First-principles data

Y5Ag2Sb (I4/mcm) was studied in r²SCAN+rVV10, where its net magnetic moment μ equals 0.0 μB per atom.
ordered Mg0.125Cd0.875Te (F-43m, no. 216) was studied in r²SCAN+rVV10, where its net magnetic moment μ equals 0.0 μB per atom.